Computed values

r2SCAN on HSE06 geometries run on wurtzite aluminum nitride (P6_3mc, hexagonal), complex formed by carbon on the nitrogen site and an interstitial hydrogen atom, charge +1, spin 1/2, about Cs symmetry, nucleus: Al with 3 N at 1.87 to 1.88 Å and 1 C at 2.00 Å, 2.0 Å from the atom with the most spin (remark: the isotropic part lacks core polarization) finished: ²⁷Al Fermi contact coupling A_iso = -22.3 MHz, ²⁷Al anisotropic hyperfine constant b (A∥ = a + 2b) = -0.46 MHz
r2SCAN on HSE06 geometries run on alpha-alumina (R-3c, rhombohedral), complex formed by chlorine on the oxygen site and an oxygen-site vacancy, charge 0, spin 1/2, about C1 symmetry, nucleus: Al with 2 O at 1.85 to 1.93 Å and 1 Cl at 2.27 Å, with the most spin (remark: the isotropic part lacks core polarization) finished: ²⁷Al Fermi contact coupling A_iso = 53.0 MHz, ²⁷Al anisotropic hyperfine constant b (A∥ = a + 2b) = 42.9 MHz